We ran DFT (PBEsol) on Al substituting for Cd in CdSnAs2 (R-3m) (1 in 7) and found that its energy of substitution is -0.54 eV. When beta-Si3N4 (P63/m) is calculated with DFT (PBEsol), the lattice parameter along the a axis is 7.625 Å and the c-axis lattice parameter is 2.911 Å. Measurements on Si3N4 (P63/m) find a = 7.608, c = 2.911 Å (β). We ran DFT (PBE) on rhombohedral W$_2$Hf$_2$C$_3$ (R-3m, #166) and found that its lattice parameter along the a axis is 3.166 Å and its c-axis lattice parameter is 30.94 Å. We ran PBE+D3(BJ) on the $\mathrm{As_{Se}}$ defect in trigonal TaMoS$_3$Se (P3m1, #156) (1 out of 4) (remark: doubtful) and found that its density of states N(E) averaged over approximately E$_F$ ± 0.4 eV is 0.503 states/eV per atom.